Simulation summary

Task: estimate the HSE06 on r2SCAN+rVV10 geometries result for polar o-ZrO2 with 9.38% of the cations replaced by Ca and 4.69% of the O sites left vacant as compensation (zero external stress, single Zr29Ca3O61 SQS cell, concerted ferroelectric switching by O migration across the cation layers via Pbcm) (remark: not checked against measurements; the polar phase is strongly distorted; includes an atom's hop to another site).
Answer: switching barrier 194.0 meV per formula unit

Q: What does PBEsol on HSE06 geometries give for Ga_N in gallium mononitride (GaN) (charge +1, spin 3/2, about C3v symmetry, nucleus: Ga with 4 N at 1.92 to 1.95 Å, 4.99 Å from the atom with the most spin, mean of 6 alike)?
A: The quadrupole coupling eQVzz/h of ⁶⁹Ga is -7.52 MHz and the net spin on the atom (in its Voronoi cell) is 0.010 electrons.

Task: estimate the r2SCAN+rVV10 result for O adatom defect on a suspended 1T-SnS2 monolayer (remark: the same atoms are lower as another defect; not checked against measurements).
Answer: formation energy when neutral (from O2 gas) -0.75 eV

Task: estimate the r2SCAN-D4/SMD//B3LYP-D4 result for the aqueous cleavage of the Si-Si bond of SiH-Si under the dimer of a nine-atom cage cut from Si(100) and capped with H (a cluster model of silicon) by HF (direct mechanism with no adduct intermediate, 3 additional explicit waters, etchant concentration 1 mol/L) (remark: this method missed its lab check).
Answer: Gibbs energy of the reactant complex relative to the separated reactants (25 °C) 27.4 kJ/mol, Gibbs energy of the intermediate relative to the separated reactants (with the bond broken and a new group on the center, 25 °C) 106.6 kJ/mol, Gibbs energy of the second transition state relative to the separated reactants (2 H transfers, 25 °C) 106.3 kJ/mol and Gibbs energy of the product complex relative to the separated reactants (25 °C) -22.5 kJ/mol